Crystal  Space group  Theory  Result
Na3AsSe4  I-43m  r2SCAN + spin-orbit coupling  energy separation between the VBM and the split-off band 0.23 eV; magnitude of the valence-band spin splitting 0.00 meV; CB spin splitting 0.00 meV
ordered Ba0.5Sr0.5In3  Pmm2  r²SCAN  Ba-site V_zz -3.96 ×10²¹ V/m²; barium electric field gradient (EFG) asymmetry parameter 0.40; absolute value of the nuclear quadrupole coupling constant of barium 22.6 MHz; highest nuclear quadrupole resonance frequency of barium 11.6 MHz; Sr-site V_zz -1.41 ×10²¹ V/m²; strontium electric field gradient (EFG) asymmetry parameter 0.15
C5H8Cu2N4  Pna21  r2SCAN+rVV10  electron DOS effective mass 0.97 m₀; effective DOS N_c (T = 300 K) 2.4e+19 cm^-3; energy separation to the next conduction band 0.16 eV; effective hole mass 4.5 m₀; m_h* (DOS) 6.8 m₀; effective density of states at the valence band edge at 300 K 4.4e+20 cm^-3
Rb2ThPuSe4  P2/m  r2SCAN+rVV10  theoretical VBM–CBM gap 0.0 eV